Calculated properties

single platinum atom on the (211) face of molybdenum; DFT (PBEsol) (remark: the same calculation in r2SCAN+rVV10 missed its lab check on barriers); activation energy for adatom hopping along the easiest direction: 0.398 eV; Ea for hopping along the second-fastest diffusion direction: 1.286 eV; barrier for replacement of a surface-layer atom by the adatom (exchange process): 1.452 eV
isolated Co adatom on a pseudomorphic Rh monolayer on Ir(111); DFT (PBEsol) (remark: not checked against measurements; the added element's arrangement is assumed); activation energy for adatom hopping along the easiest direction: 0.232 eV
isolated Ti adatom on the bare GaAs(110) surface; HSE06//r²SCAN+rVV10 (remark: the same calculation in r2SCAN+rVV10 missed its lab check on barriers; the adatom is metastable, as it's lower once it enters or rearranges the surface; it may sink or react before it hops; it lies within the top layers, so is no ordinary adatom; functionals disagree on its spin); activation energy for adatom hopping along the easiest direction: 0.617 eV; Ea for hopping along the second-fastest diffusion direction: 1.189 eV
atomic Ge on a single ZrS2 sheet (1T polytype, isolated adatom); rev-vdW-DF2 (remark: the same calculation in r2SCAN+rVV10 missed its lab check on barriers); activation energy for adatom hopping along the easiest direction: 0.503 eV
a single Rh adatom on bare α-quartz SiO2(0001), closed by siloxane bridges; DFT (PBEsol) (remark: the same calculation in r2SCAN+rVV10 missed its lab check on barriers; the search for paths was incomplete; the adatom is metastable, as it's lower once it enters or rearranges the surface; it may sink or react before it hops; functionals disagree on its spin); activation energy for adatom hopping along the easiest direction: 0.736 eV; Ea for hopping along the second-fastest diffusion direction: 0.807 eV
isolated B adatom on the bare TaC(100) surface; RPBE (remark: the same calculation in r2SCAN+rVV10 missed its lab check on barriers); activation energy for adatom hopping along the easiest direction: 0.440 eV
single Ta adatom on monolayer h-BN under 1.5% of biaxial tension; HSE06//r²SCAN+rVV10 (remark: the same calculation in r2SCAN+rVV10 missed its lab check on barriers; functionals disagree on its spin); activation energy for adatom hopping along the easiest direction: 0.209 eV
lone W adatom on the Ta-alloyed Cu(100) surface, with Ta in 25% of top-layer sites; RPBE (remark: not checked against measurements; a lower route may have been missed; a lower site may have been missed; the adatom is metastable, as it's lower once it enters or rearranges the surface; it may sink or react before it hops; the adatom is partly embedded, or the surface buckles under it; probably depends on the cell's size; the added element's arrangement is assumed); activation energy for adatom hopping along the easiest direction: 1.043 eV
individual Ni adatom on Ag(111) at +3% (tensile) in-plane biaxial strain; DFT (PBEsol) (remark: not checked against measurements); activation energy for adatom hopping along the easiest direction: 0.070 eV
single silicon atom on the (0001) face of hafnium; r²SCAN+rVV10 (remark: this method missed its lab check on barriers; the slab's magnetism may be an artefact); activation energy for adatom hopping along the easiest direction: 0.282 eV
individual Ta adatom on Co(0001) at +3% (tensile) in-plane biaxial strain; RPBE (remark: not checked against measurements); activation energy for adatom hopping along the easiest direction: 0.304 eV
isolated Cl adatom on the bare RuO2(110) surface; r²SCAN+rVV10 (remark: this method missed its lab check on barriers; the slab's magnetism may be an artefact); activation energy for adatom hopping along the easiest direction: 0.621 eV
single silver atom on the (111) face of rhodium; DFT (PBEsol) (remark: the same calculation in r2SCAN+rVV10 missed its lab check on barriers); activation energy for adatom hopping along the easiest direction: 0.092 eV
a single Cr adatom on Au(100); DFT (PBEsol) (remark: the same calculation in r2SCAN+rVV10 missed its lab check on barriers); activation energy for adatom hopping along the easiest direction: 0.795 eV; barrier for replacement of a surface-layer atom by the adatom (exchange process): 0.324 eV